r²SCAN predicts that Ti6VZn3Ga6Al12 (R-3) has a rigidity modulus of 68 GPa and a modulus of elasticity of 170 GPa.
r²SCAN gives Sr3Ca3Sc2Ir2O12 (R32) an atomic volume of 13.0 Å3/atom.
the study of adsorption in HSE06 (starting from r2SCAN+rVV10's structures) gives the (010) face of Al3IrS6 (Cc) (slab: large) a ΔE_H* (HSE06) of 0.11 eV.
the study of a defect (r2SCAN+rVV10, against HSE06's band edges, with one trapped carrier's self-interaction removed) predicts that substitutional silicon on the phosphorus site (Si_P) in Ag3In2(PO4)3 (C2/c) has a defect formation enthalpy at mid-gap E_F under the growth conditions most favourable to the defect of 1.07 eV.